First-principles data

compound & symmetry & case & theory & distance between the Zn-Te neighbours that the load stretches most (at 38.5% shear strain) [Å] & distance between the Zn-Te neighbours that the load stretches most (at 42% shear strain) [Å] & distance between the Zn-Te neighbours that the load stretches most (at 45.5% shear strain) [Å] & distance between the Zn-Te neighbours that the load stretches most (at 49% shear strain) [Å] & distance between the Zn-Te neighbours that the load stretches most (at 52.5% shear strain) [Å] & distance between the Zn-Te neighbours that the load stretches most (at 56% shear strain) [Å] \\
\hline
cubic ZnTe & No. 216 & fully relaxed (111)[11$\bar{2}$] shear deformation & r2SCAN & 2.748 & 2.761 & 2.777 & 2.795 & 2.819 & 2.853 \\